compound, space group, case, experiment, functional, remark, net magnetization [μ_B/atom]
PdNi, R-3m, "(11-20) surface, 9.4 Å film", -, PBEsol, -, 0.52
TiBrCl, P4/nmm, "(100) surface, 4.6 Å film", -, LDA, -, 0.67
nickel (Ni), #139, -, Ni (Fm-3m): saturation moment per atom = 0.6 μB (bulk value), vdW-DF-C09, -, 0.63
Hf2CoNi3Si4, C222, -, -, r2SCAN+rVV10, -, 0.14
YMnAl, P4/nmm, "(100) surface, 10.5 Å film", -, LDA, -, 0.80
Ti₂ZrRuO₈, #71, -, -, PBE, -, 0.17
chromium tantalate (CrTaO₄), #65, "(010) surface, film 6.6 angstroms in thickness", -, PBEsol, -, 0.50
(110) MnPtAs surface, #216, film 8.4 angstroms in thickness, -, PBE, -, 1.33
(110) Fe₂RhCo surface, #123, film 8.2 angstroms in thickness, -, PBE, -, 2.14
(0001) Ir₂Ni surface, #164, film 6.4 angstroms in thickness, -, PBE, -, 0.53
(100) rutile vanadium dioxide surface, #136, film 4.6 angstroms in thickness, -, PBEsol, -, 0.33
(11-20) CoCu surface, #187, film 7.4 angstroms in thickness, -, PBE, -, 0.84
VPt2Se6, C2/m, -, -, PBE+D3(BJ), doubtful: the cell's symmetry or starting geometry may have kept it from a lower structure, 0.16
(110) Fe₂CoNi surface, #123, film 3.4 angstroms in thickness, -, LDA, -, 1.92
(110) L10 CoNi surface, -, film 5.1 angstroms in thickness, -, LDA, -, 1.24
CoPt, -, "film, in (001) orientation,, ~9 Å slab cut parallel to {10-10} of the hexagonal parent structure, with Si occupying the outermost Pt sites", -, PBE, -, 0.65
α-titanium trichloride, #148, "free-standing 2D crystal, 2-layer stack", -, LDA, -, 0.25
(100) CaFe₂P₂ surface, #139, film 7.6 angstroms in thickness, -, PBEsol, -, 0.13
Co₄NiPt₃B₄, #38, -, -, PBEsol, -, 0.35
MnSSe, #10, "free-standing 2D crystal, 2-layer stack", -, rev-vdW-DF2, -, 0.89
manganese distannide (MnSn₂), #140, -, -, LDA, -, 0.63
VHfTaSe₆, #146, -, -, PBE+D3(BJ), -, 0.19
Ni₂MnGa, #139, -, "Ni2MnGa (martensite): saturation moment per atom = 1 μB (approximate, read from composition map)", vdW-DF-C09, -, 1.00
GdY₅, #38, -, -, PBEsol, -, 1.29